When the (100) VCdO₃ surface in Pnma (film thickness 21.4 Å) is calculated with r2SCAN+D3(BJ), the maximum site-projected spin moment is 0.786 μB. When Se substituting for I (site 2 of 4) in MoI3 in Pmmn (1 in 24) is calculated with N12 (remark: doubtful: the cell may not be fully relaxed), the maximum site-projected spin moment is 1.888 μB.